Computed values

With HSE12, we obtain for a (100)-oriented surface of SrMgAu5 in #119 (3.6 Å thick film) a computed band gap of 0.00 eV.
With r²SCAN, we obtain for a (110)-oriented surface of MnFe2Ni3 in #38 (4.9 Å thick film) a computed band gap of 0.00 eV.
Calculations on Ni2SnO4 in #227 with HSE06 yield a computed band gap of 2.09 eV.
Calculations on a (010)-oriented surface of Al2NP in #8 (8.7 Å thick film) with HISS yield a computed band gap of 2.30 eV.
With r2SCAN-L, we obtain for SnPtGe in #216 a computed band gap of 0.00 eV.
Calculations on the (100) surface of Ni2ZrGe2 in P4/nmm (7.6 Å film) with r2SCAN+rVV10 yield a computed band gap of 0.00 eV.
Calculations on Ti2ZnAl3 in #65 with vdW-DF3-opt1 yield a computed band gap of 0.00 eV.
Calculations on Nb3W2Mo2 in #166 with r2SCAN+SOC yield a computed band gap of 0.00 eV.